Computed values

Within r2SCAN, monoclinic Mg2Si5N8 [Cc] is found to have a refractive index for light polarized at θ = 10° from z and φ = 0° from x of 1.986 and a refractive index for light polarized at θ = 80° from z and φ = 180° from x of 1.995. Within r2SCAN, monoclinic AlPO4 [P21] is found to have a refractive index for light polarized at θ = 72° from z and φ = 180° from x of 1.450, a refractive index for light polarized at θ = 18° from z and φ = 0° from x of 1.451 and a refractive index for polarisation parallel to the b-axis of 1.452. In the lab, AlPO4 (phase not stated) shows a refractive index of 1.5088 (single crystal, at 1600 nm, in the basal plane, 298 K). Within r2SCAN and r2SCAN+rVV10, MgBe2Te3 [Cc] is found to have a refractive index for light polarized at θ = 38° from z and φ = 180° from x of 2.502 and a refractive index for light polarized at θ = 52° from z and φ = 0° from x of 2.512. Within r2SCAN, Ca11Al14O32 [C2] is found to have a refractive index for light polarized at θ = 79° from z and φ = 180° from x of 1.594 and a refractive index for light polarized at θ = 11° from z and φ = 0° from x of 1.604.